Computed values

r2SCAN+rVV10 predicts that amorphous Nb71La29 oxide (remark: a learned potential made the glass) has an electronic dielectric constant of 4.51 and a static dielectric constant (electronic + ionic) of 23.6.